compound & symmetry & theory & result \\
\hline
cubic Ti$_{2}$NbPd & Fm-3m, no. 225 & r2SCAN+rVV10 & E$_{p}$,mid/E$_{p}$,max of the three principal plasma energies 1; solar absorption efficiency of a flat surface 30 %; visible light transmittance of a film 200 nm thick 0.00 %; quasi-static Q$_{LSPR}$ (−ε$_{1}$/ε$_{2}$) at 555 nm 0.54; reflectance R at λ = 555 nm 70 %; variation of reflectance R with polarisation at 555 nm 0 points \\
tetragonal Sc$_{2}$Ni$_{2}$In & P4/mbm, no. 127 & r2SCAN+rVV10 & E$_{p}$,mid/E$_{p}$,max of the three principal plasma energies 0.58; solar absorption efficiency of a flat surface 38 %; visible light transmittance of a film 10 nm thick 26 %; quasi-static Q$_{LSPR}$ (−ε$_{1}$/ε$_{2}$) at 633 nm 0.18; reflectance R at λ = 633 nm 57 %; variation of reflectance R with polarisation at 633 nm 1 points \\